DFT results

| formula | space group | functional | result |
|---|---|---|---|
| Ta8N13 | Pmm2 | DFT-r2SCAN | density 9.92 g/cm³; energy above competing phases 39 meV/atom; cohesive energy 7.23 eV/atom; states at Fermi level 0.11 per eV per atom |
| Hf2MoAl3 | P63/mmc | DFT-r2SCAN | shear modulus 91 GPa; Young's modulus 224 GPa |
| Cu3Hf2Ni2Sc3Sn5 | No. 5 | DFT-r2SCAN | density 7.98 g/cm³; cohesive energy 4.75 eV/atom |
| protactinium silicide Pa3Si | No. 139 | DFT-r2SCAN | formation energy -0.28 eV per atom |
| Ca2MgTiO5 | Ima2 | SCAN | density 3.47 g/cm³ |
| KCuS | Pnma | DFT-r2SCAN | formation energy -0.87 eV per atom |
| BLiMgN2 | No. 119 | HISS | theoretical band gap by HISS 4.40 eV; theoretical excess of the least direct gap over the band gap by HISS 0.76 eV |
| indium gallium sulfide InGa3S6 | No. 7 | r²SCAN+rVV10 | net magnetic moment 0.00 μB per atom |